r2SCAN+U run on KHg2CoO4 in No. 23 finished: energy above hull = 75 meV/atom, density = 7.21 g/cm³, formation energy with spin-orbit coupling = -0.899 eV/atom
DFT-r2SCAN run on CaHf2Pd3 in P4/mmm finished: reflectance (450 nm) = 32 %, reflectance (550 nm) = 48 %, reflectance (633 nm) = 54 %, reflectance (650 nm) = 55 %
r2SCAN+rVV10 run on BaGdCuTeSe2 in Cmcm finished: net magnetic moment = 0.0 μB per atom
r2SCAN+rVV10 run on C5H10Cl3MoO2 in No. 2 finished: net magnetic moment = 0.0 μB per atom
DFT-r2SCAN run on Ba3PtIn3Sn2 in No. 189 finished: formation energy = -0.7 eV per atom
DFT-r2SCAN run on ordered CuIn0.5Ga1.5 in No. 115 finished: quadrupole coupling size (In) = 25.8 MHz, highest NQR line (In) = 4.30 MHz
DFT-HSE06 run on C24H16Cl2CuN2O4 in P-1 finished: sizes of the largest moments within atomic spheres (Cu) = 0.72 μB
DFT-r2SCAN run on Ge7Si25 in No. 1 finished: electrons per atom (filled shells, Ge 4s) = 1.3, band centre from the valence band top (filled shells, Ge 4s) = -9.32 eV, electrons per atom (filled shells, Ge 4p) = 2.8, band centre from the valence band top (filled shells, Ge 4p) = -3.60 eV, electrons per atom (filled shells, Si 3p) = 2.8, band centre from the valence band top (filled shells, Si 3p) = -3.79 eV
DFT-r2SCAN run on Sr2Cu4AgGe3 in No. 115 finished: mean Bader basin volume (Sr) = 18.0 Å³, mean Bader basin volume (Cu) = 16.2 Å³, mean Bader basin volume (Ag) = 20.5 Å³, mean Bader basin volume (Ge) = 22.0 Å³
DFT-r2SCAN run on ordered ScAs0.25P0.75 in No. 65 finished: absorption of a small sphere in water (400 to 700 nm) = 13 μm²/μm³, absorption of a small sphere in water (700 to 1350 nm) = 3.9 μm²/μm³
DFT-r2SCAN run on Zr3Rh2PdZn3 in No. 189 finished: formation energy = -0.7 eV per atom
r2SCAN+rVV10 run on KNpH2Br8 in No. 2, 237Np Mössbauer spectrum finished: isomer shift against NpAl2 (Np) = -19 mm/s